{"formula": "In2SeS", "case": "sheet, two layers, turned 180°, Se over a hollow", "xc": "PBE+D3(BJ)", "lattice constant a [Å]": 3.954, "mean distance to the nearest neighbour [Å]": 2.599, "height between the outermost atoms [Å]": 13.42, "spacing of the two layers' centres [Å]": 8.143}
{"formula": "Ga2PSb", "sg": "R3m", "xc": "GGA-PBE", "lattice constant a [Å]": 4.146, "lattice constant c [Å]": 20.39, "density [g/cm³]": 4.796, "mean distance to the nearest neighbour [Å]": 2.465, "mean distance from Ga to its 4 nearest neighbours [Å]": 2.545}
{"formula": "ZrSeTe", "case": "sheet, two layers, parallel, Se over Zr", "xc": "PBE+D3(BJ)", "lattice constant a [Å]": 3.817, "mean distance to the nearest neighbour [Å]": 2.753, "height between the outermost atoms [Å]": 9.980, "spacing of the two layers' centres [Å]": 6.560}
{"formula": "SnSeTe", "case": "sheet, two layers, turned 180°, Te over Te", "xc": "PBE+D3(BJ)", "lattice constant a [Å]": 3.976, "mean distance to the nearest neighbour [Å]": 2.833, "height between the outermost atoms [Å]": 9.369, "spacing of the two layers' centres [Å]": 5.981}
{"formula": "MoTe2", "case": "sheet", "xc": "rev-vdW-DF2", "lattice constant a [Å]": 3.529, "mean distance to the nearest neighbour [Å]": 2.729, "height between the outermost atoms [Å]": 3.629}
{"formula": "Sb2Se2Te", "case": "sheet, two layers, parallel, Se over Te", "xc": "PBE+D3(BJ)", "lattice constant a [Å]": 4.078, "mean distance to the nearest neighbour [Å]": 2.904, "height between the outermost atoms [Å]": 17.58, "spacing of the two layers' centres [Å]": 10.59}
{"formula": "WS2", "case": "sheet, two layers, parallel, S over W", "xc": "PBE+D3(BJ)", "lattice constant a [Å]": 3.158, "mean distance to the nearest neighbour [Å]": 2.409, "height between the outermost atoms [Å]": 9.215, "spacing of the two layers' centres [Å]": 6.065}
{"formula": "Zr4CN3", "sg": "No. 12", "xc": "r²SCAN", "lattice constant a [Å]": 10.84, "lattice constant b [Å]": 3.266, "lattice constant c [Å]": 5.659, "density [g/cm³]": 7.053, "mean distance to the nearest neighbour [Å]": 2.296, "β of the conventional cell [°]": 99.97}
{"formula": "SnS2", "case": "sheet, two layers, turned 180°, S over S", "xc": "PBE+D3(BJ)", "lattice constant a [Å]": 3.654, "mean distance to the nearest neighbour [Å]": 2.579, "height between the outermost atoms [Å]": 9.583, "spacing of the two layers' centres [Å]": 6.615}
{"formula": "BiSbSTe2", "case": "sheet", "xc": "PBE+D3(BJ)", "lattice constant a [Å]": 4.167, "mean distance to the nearest neighbour [Å]": 2.958, "height between the outermost atoms [Å]": 6.962}
{"formula": "Y2Te2Se", "case": "sheet, two layers, turned 180°, Te over Te", "xc": "PBE+D3(BJ)", "lattice constant a [Å]": 4.196, "mean distance to the nearest neighbour [Å]": 2.959, "height between the outermost atoms [Å]": 17.60, "spacing of the two layers' centres [Å]": 10.66}
{"formula": "CoO2", "case": "sheet, two layers, parallel, O over O", "xc": "PBE+D3(BJ)", "lattice constant a [Å]": 2.805, "mean distance to the nearest neighbour [Å]": 1.871, "height between the outermost atoms [Å]": 6.618, "spacing of the two layers' centres [Å]": 4.742}